First-principles data

| formula | symmetry | system | method | remark | result |
|---|---|---|---|---|---|
| TaMo5 | Cmmm, No. 65 | under biaxial strain of -1% in the (001) plane | r²SCAN | - | density of electronic states g(E) within roughly 0.2 eV on either side of the Fermi level 0.466 states/eV per atom; E_strain 4.455 meV atom⁻¹; ⟨σ_∥⟩ (tension positive) -4.664 GPa |
| PdSiTe | F-43m, No. 216 | lattice fixed to that of PdGeTe | r²SCAN-L | - | density of electronic states g(E) within roughly 0.2 eV on either side of the Fermi level 0.206 states/eV per atom; ⟨v_F⟩ 4.710 10⁵ m/s |
| Sc2CuAl | Amm2, No. 38 | - | GGA-PBEsol | - | density of electronic states g(E) within roughly 0.2 eV on either side of the Fermi level 0.905 states/eV per atom; ⟨v_F⟩ 2.701 10⁵ m/s; modulus of rigidity (Hill average) 37.75 GPa; Young's modulus (Voigt–Reuss–Hill average) 98.28 GPa; intraband plasma frequency ω_p (isotropic average) 3.367 eV; ρ × λ (directional average) 14.63 10⁻¹⁶ Ω m² |
| hafnium monosilicide (HfSi) | Cmcm, No. 63 | lattice fixed to that of TiSi | HSE | - | density of electronic states g(E) within roughly 0.2 eV on either side of the Fermi level 0.189 states/eV per atom; ⟨v_F⟩ 6.535 10⁵ m/s |
| Sc2NbGaC | P4/mmm, No. 123 | - | HSE | - | density of electronic states g(E) within roughly 0.2 eV on either side of the Fermi level 0.430 states/eV per atom; modulus of rigidity (Hill average) 100.2 GPa; Young's modulus (Voigt–Reuss–Hill average) 241.6 GPa; C11 280.9 GPa; C12 34.69 GPa; C13 62.46 GPa |
| MnIrCo4 | F-43m, No. 216 | - | HSE | doubtful: the k-mesh, or the interpolation on it, may be too coarse | density of electronic states g(E) within roughly 0.2 eV on either side of the Fermi level 0.519 states/eV per atom; spin polarization near the Fermi level -53.87 % |
| TaRhNi2 | P4/mmm, No. 123 | - | r²SCAN | - | density of electronic states g(E) within roughly 0.2 eV on either side of the Fermi level 0.261 states/eV per atom; ⟨v_F⟩ 3.020 10⁵ m/s; intraband plasma frequency ω_p (isotropic average) 2.862 eV; intraband plasma energy for polarisation parallel to the basal plane 2.851 eV; c-axis Drude plasma frequency 2.885 eV; ρ × λ (directional average) 36.75 10⁻¹⁶ Ω m² |
| Zr2AgGa | Pmm2, No. 25 | - | LDA+SOC | - | density of electronic states g(E) within roughly 0.2 eV on either side of the Fermi level 0.719 states/eV per atom; ⟨v_F⟩ 2.871 10⁵ m/s |
| MoSi2-type AlAu2 | - | - | r²SCAN | - | density of electronic states g(E) within roughly 0.2 eV on either side of the Fermi level 0.225 states/eV per atom; ⟨v_F⟩ 12.25 10⁵ m/s |
| SrMgZnN2 | I4mm | - | vdW-DF-cx | - | density of electronic states g(E) within roughly 0.2 eV on either side of the Fermi level 0.052 states/eV per atom |
| MgCuZn3O5 | Imm2 | - | GGA-PBEsol | - | density of electronic states g(E) within roughly 0.2 eV on either side of the Fermi level 0.293 states/eV per atom; spin polarization near the Fermi level -74.78 %; highest spin moment of any atom 0.576 μB |
| Mo2Ru | I4/mmm, No. 139 | - | r²SCAN | - | density of electronic states g(E) within roughly 0.2 eV on either side of the Fermi level 1.136 states/eV per atom; ⟨v_F⟩ 4.313 10⁵ m/s; intraband plasma frequency ω_p (isotropic average) 7.357 eV; intraband plasma energy for polarisation parallel to the basal plane 7.717 eV; c-axis Drude plasma frequency 6.580 eV; ρ × λ (directional average) 5.054 10⁻¹⁶ Ω m² |
| TiCu4Al3 | P4/mmm, No. 123 | - | N12 | - | density of electronic states g(E) within roughly 0.2 eV on either side of the Fermi level 0.371 states/eV per atom |
| Sc6Ga2N | Fm-3m | +1% biaxial strain in the (001) plane, other dimensions held | OFR2 | - | density of electronic states g(E) within roughly 0.2 eV on either side of the Fermi level 0.951 states/eV per atom |
| ScTi3Ag4 | I4mm | - | HSE12 | - | density of electronic states g(E) within roughly 0.2 eV on either side of the Fermi level 0.507 states/eV per atom |
| Pt2Cu5Ni | I4/mmm, No. 139 | - | r²SCAN+SOC | doubtful: the average over energy may be far from the value at the Fermi level itself, and can even change the other way | density of electronic states g(E) within roughly 0.2 eV on either side of the Fermi level 0.704 states/eV per atom |
| ZrV4Mo3 | P4/mmm, No. 123 | - | TM | - | density of electronic states g(E) within roughly 0.2 eV on either side of the Fermi level 1.270 states/eV per atom |
| Ti3Zn2Ga | P4/mmm, No. 123 | under biaxial strain of -1.5% in the (001) plane | r²SCAN | - | density of electronic states g(E) within roughly 0.2 eV on either side of the Fermi level 0.898 states/eV per atom; E_strain 2.768 meV atom⁻¹; ⟨σ_∥⟩ (tension positive) -2.091 GPa |
| MoTeS4 | P2/m, No. 10 | (100) plane strained biaxially by +3%, remaining dimensions unchanged | r²SCAN+rVV10 | - | density of electronic states g(E) within roughly 0.2 eV on either side of the Fermi level 0.186 states/eV per atom; spin polarization near the Fermi level 99.92 %; highest spin moment of any atom 1.777 μB; E_strain 20.86 meV atom⁻¹; ⟨σ_∥⟩ (tension positive) 4.628 GPa |
| HfMoS3Te | P3m1 | on the lattice of TiMoS3Te | LDA | - | density of electronic states g(E) within roughly 0.2 eV on either side of the Fermi level 0.303 states/eV per atom |
| Ti3Ge2Si4 | C222, No. 21 | - | GGA-PBEsol | - | density of electronic states g(E) within roughly 0.2 eV on either side of the Fermi level 0.426 states/eV per atom; modulus of rigidity (Hill average) 116.4 GPa; Young's modulus (Voigt–Reuss–Hill average) 275.5 GPa; Poisson's ratio (Hill) 0.183; polycrystalline longitudinal elastic wave velocity v_l 7.634 km/s; S-wave velocity of the polycrystalline material 4.753 km/s |
| Zr4W | I4/m, No. 87 | - | r²SCAN+SOC | - | density of electronic states g(E) within roughly 0.2 eV on either side of the Fermi level 1.175 states/eV per atom |
| TaZnSi2 | P4/mmm, No. 123 | lattice fixed to that of TaZnAl2 | MS1 | - | density of electronic states g(E) within roughly 0.2 eV on either side of the Fermi level 0.625 states/eV per atom |
| MnFe3 | Pm-3m, No. 221 | - | GGA-PBEsol | doubtful | density of electronic states g(E) within roughly 0.2 eV on either side of the Fermi level 0.936 states/eV per atom; ⟨v_F⟩ 3.061 10⁵ m/s; spin polarization near the Fermi level -36.53 %; modulus of rigidity (Hill average) 155.2 GPa; Young's modulus (Voigt–Reuss–Hill average) 376.3 GPa; C11 333.0 GPa |
| CdAu2Sn | Pm, No. 6 | lattice fixed to that of MgAu2Sn | r²SCAN | - | density of electronic states g(E) within roughly 0.2 eV on either side of the Fermi level 0.302 states/eV per atom; ⟨v_F⟩ 9.721 10⁵ m/s; intraband plasma frequency ω_p (isotropic average) 7.147 eV; ρ × λ (directional average) 11.18 10⁻¹⁶ Ω m² |
| L12 ZrRh3 | Pm-3m, No. 221 | - | vdW-DF3-opt2 | - | density of electronic states g(E) within roughly 0.2 eV on either side of the Fermi level 0.904 states/eV per atom; ⟨v_F⟩ 4.336 10⁵ m/s |
| SrPtZnAl2 | I4mm, No. 107 | - | r²SCAN | - | density of electronic states g(E) within roughly 0.2 eV on either side of the Fermi level 0.497 states/eV per atom; intraband plasma frequency ω_p (isotropic average) 5.555 eV; intraband plasma energy for polarisation parallel to the basal plane 6.008 eV; c-axis Drude plasma frequency 4.513 eV; ρ × λ (directional average) 11.47 10⁻¹⁶ Ω m²; in-plane ρλ product 9.733 10⁻¹⁶ Ω m² |
| Ta4CoP | I422, No. 97 | - | HSE | - | density of electronic states g(E) within roughly 0.2 eV on either side of the Fermi level 0.223 states/eV per atom |
| PtAgCu2 | I4/mmm, No. 139 | - | rev-vdW-DF2 | - | density of electronic states g(E) within roughly 0.2 eV on either side of the Fermi level 0.275 states/eV per atom; ⟨v_F⟩ 8.727 10⁵ m/s |
| HfTiMoPt | P4mm | - | GGA-PBEsol | - | density of electronic states g(E) within roughly 0.2 eV on either side of the Fermi level 0.698 states/eV per atom; ⟨v_F⟩ 3.557 10⁵ m/s; modulus of rigidity (Hill average) 67.89 GPa; Young's modulus (Voigt–Reuss–Hill average) 182.3 GPa; C11 288.8 GPa; C12 157.4 GPa |
| NbAuAl2 | P4/mmm, No. 123 | - | WC | - | density of electronic states g(E) within roughly 0.2 eV on either side of the Fermi level 0.379 states/eV per atom; ⟨v_F⟩ 4.905 10⁵ m/s |
| Nb5Ni | Cmmm | - | GGA-PBEsol | - | density of electronic states g(E) within roughly 0.2 eV on either side of the Fermi level 0.981 states/eV per atom; modulus of rigidity (Hill average) 57.92 GPa; Young's modulus (Voigt–Reuss–Hill average) 157.7 GPa; Poisson's ratio (Hill) 0.361; polycrystalline longitudinal elastic wave velocity v_l 5.482 km/s; S-wave velocity of the polycrystalline material 2.557 km/s |